{"formula": "slab model of the tetragonal HfO₂ (101) surface (P42/nmc, free-standing, 5 cation layers)", "case": "indexed on a 3.6 × 3.6 × 5.2 Å cell, with 1 HCl taken up on each face per 45 Å² cell", "xc": "r²SCAN+rVV10", "remark": "not checked against measurements", "mean bond length of OH bound to 2 cations (at the surface) [Å]": 2.22, "mean Bader charge of OH bound to 2 cations (at the surface) [e]": -0.71}
{"formula": "isolated slab with 8 metal-atom layers built from bulk ferroelectric Pca21 ZrO₂ in the (111) orientation", "case": "polar axis c, with 4 H2O taken up on each face and 1 × (H⁺ taken off on the positive face and H⁺ added on the negative face) per 46 Å² cell", "xc": "r²SCAN+rVV10", "remark": "not checked against measurements", "mean bond length of OH bound to 2 cations (at the polarization's positive face) [Å]": 2.28, "mean Bader charge of OH bound to 2 cations (at the polarization's positive face) [e]": -0.71, "mean bond length of OH bound to 3 cations (at the polarization's positive face) [Å]": 2.29, "mean Bader charge of OH bound to 3 cations (at the polarization's positive face) [e]": -0.69, "mean bond length of H2O bound to 1 cation (at the polarization's positive face) [Å]": 2.36, "mean Bader charge of H2O bound to 1 cation (at the polarization's positive face) [e]": 0.01}
{"formula": "a free-standing (001) film of 6 cation layers cut from anatase (I41/amd) TiO2", "case": "2×2 cell, with 3 H2O taken up on each face per 57 Å² cell", "xc": "r²SCAN+rVV10", "remark": "not checked against measurements", "mean bond length of OH bound to 2 cations (at the surface) [Å]": 2.08, "mean Bader charge of OH bound to 2 cations (at the surface) [e]": -0.64, "mean bond length of H2O bound to 1 cation (at the surface) [Å]": 2.15, "mean Bader charge of H2O bound to 1 cation (at the surface) [e]": 0.05}